DFT results

optB88-vdW gives Li₃LaSb₂ [P3̄m1] (cell parameters taken from Li₃LaBi₂) a lowest Γ-point phonon frequency excluding acoustic modes (imaginary reported as negative) of 81.89 1/cm.

DFT-HSE06 predicts that NiCuIn₄ [P4/mmm] has a lowest Γ-point phonon frequency excluding acoustic modes (imaginary reported as negative) of 71.58 1/cm.

DFT-PBEsol predicts that RbK₂ScBr₆ [R3] has a computed direct band gap of 3.541 eV.

PET-OMat-S (machine-learned potential) gives SrAg₅ [P6/mmm] (cell parameters taken from SrMg₅) (remark: without LO-TO splitting) an ω_max(Γ) of 95 1/cm.

DFT-HSE06 gives V3Mo2 [I4/mmm] a volume of 13.8 Å3/atom.

DFT (LDA) gives ordered Zn₀.₅Hg₀.₅TiO₃ [R3] (uniaxial [0001] strain of -1.2%) a strain energy per atom of 0.808 meV per atom and a uniaxial stress (tension positive) of -2.006 GPa.

HSE06+BSE predicts that ordered Cs₀.₅Rb₀.₅YO₂ [P6̄m2] (cell parameters taken from CsRbLa₂O₄) has a refractive index n at 589 nm with electron-hole interaction of 2.100.

r2SCAN+rVV10 gives GeSbTe3 [R3m] (-1.6% uniaxial strain along [1-100]) a lowest Γ-point phonon frequency excluding acoustic modes (imaginary reported as negative) of 40.46 1/cm.

PET-MAD-S 1.6 (machine-learned potential) gives Pb₄CdSnS₆ [P3̄m1] a polycrystalline shear modulus in the Voigt-Reuss-Hill approximation of 23.72 GPa, an aggregate Young's modulus Y (VRH) of 62.70 GPa, an elastic stiffness coefficient c11 of 84.00 GPa, an elastic stiffness coefficient c12 of 44.46 GPa, an elastic stiffness coefficient c13 of 46.42 GPa and an elastic stiffness coefficient c33 of 85.09 GPa.

TPSS predicts that Ta₄CO₃ [Pm3̄m] has a density of states within about 0.4 eV of the Fermi energy of 0.557 states/eV per atom.

r2SCAN+D4 predicts that ordered Zn₀.₂₅Mg₀.₇₅S₀.₇₅Se₀.₂₅ [R3m] ((112̄0) plane strained biaxially by +0.5%) has a volume of 22.6 Å3/atom.

DFT-r2SCAN predicts that YNi₂Cu₄ [I4/mmm] (cell parameters taken from YNi₂Zn₄) has a density of states within about 0.2 eV of the Fermi energy of 0.502 states/eV per atom.

DFT-PBEsol predicts that NiTeSe [Pmn2₁] (cell parameters taken from PdTeSe) has a density of states within about 0.2 eV of the Fermi energy of 0.601 states/eV per atom, an orientationally averaged unscreened plasma frequency of 3.503 eV and a direction-averaged ρλ of 18.46 10⁻¹⁶ Ω m².

DFT-PBEsol predicts that TiNiPd2 [F222] (remark: doubtful: it relaxed to a cell whose proportions differ from the given one's by over 8%) has a volume of 13.5 Å3/atom.

PET-OMat-S (machine-learned potential) gives CsLiSe [P42/mmc] a lowest Γ-point phonon frequency excluding acoustic modes (imaginary reported as negative) of -147.1 1/cm.

DD-r2SCANH predicts that potassium hydrogen difluoride [R3̄m] has a computed bandgap energy of 13.30 eV.

MS-B86bl predicts that SrSnAs [Cmcm] has a computed bandgap energy of 0.00 eV.

DFT-PBEsol gives RbAuSe2 [P4/mbm] a computed bandgap energy of 0.93 eV.

optB86b-vdW gives TiRu₃C [Pm3̄m] (cell parameters taken from ZrRu₃C) a lowest Γ-point phonon frequency excluding acoustic modes (imaginary reported as negative) of 76.49 1/cm.

DFT-PBEsol predicts that CsScSeTe [R3m] has a computed direct band gap of 1.315 eV.

LAK predicts that PbTi2SnO6 [Amm2] (remark: doubtful: it includes the strain energy of another functional's geometry) has a formation energy from the elements of -2.62 eV atom⁻¹.

DFT-HSE06 gives Zr₃PtCu₂Al₃ [P6̄2m] a volume of 17.0 Å3/atom.

LAK predicts that Sc₂InN [P6₃/mmc] has a computed bandgap energy of 0.00 eV.

PET-MAD-S 1.6 (machine-learned potential) gives α′-Ag3In [Pm-3m] (+5.4% shear strain between [110] and [001]) (remark: without LO-TO splitting) an ω_max(Γ) of 153 1/cm.